DFT (PBEsol) gives a sheet of VOBr (+1.5% biaxial strain in its plane) an E_vac − EF of 5.04 eV.
DFT (PBE) gives a sheet of FeBi2Se4 (+1.5% biaxial strain in its plane) (remark: doubtful) an E_vac − EF of 4.33 eV.
DFT-LDA predicts that a sheet of ZrVSe2Te2 (remark: doubtful) has an E_vac − EF of 4.94 eV.
DFT-LDA gives a two-dimensional (2D) nanosheet of tantalum diselenide an E_vac − EF of 5.69 eV.
DFT (PBE) gives a two-dimensional (2D) nanosheet of MoReS₄ (under an in-plane biaxial strain of +1.5%) an E_vac − EF of 4.40 eV.
HSE06 hybrid DFT gives a sheet of Sn2S3Te (on the lattice of W2S3Te) (remark: doubtful: this k-mesh is coarse for a metal) an E_vac − EF of 4.45 eV.
DFT (PBEsol) predicts that a two-dimensional (2D) nanosheet of HfZrSn₂Se₈ (in-plane uniaxial ε = +1.2%, ⊥ shortest lattice translation) has an E_vac − EF of 5.80 eV.
DFT (PBEsol) gives a two-dimensional (2D) nanosheet of Y₂C₂IBr (uniaxially strained by +2% along a shortest lattice vector) (remark: doubtful) an E_vac − EF of 4.57 eV.